{"formula": "tetragonal InGa₂AlAs₄", "sg": "P4̄m2", "xc": "PBEsol on HSE06 bands + SOC", "μ_n (directional avg., T = 300 K) [cm²/(V s)]": 6192, "basal-plane electron mobility at 300 K [cm²/(V s)]": 6121, "mobility of electrons parallel to the c axis at T = 300 K [cm²/(V s)]": 6333, "directionally averaged hole mobility at 300 K [cm²/(V s)]": 329.4, "hole mobility in the ab plane at 300 K [cm²/(V s)]": 359.2, "c-axis hole mobility at 300 K [cm²/(V s)]": 270.0}
{"formula": "Sb2SO6", "sg": "C2/c", "xc": "AK13", "average ε_∞": 3.619, "polarization-averaged long-wavelength refractive index": 1.902}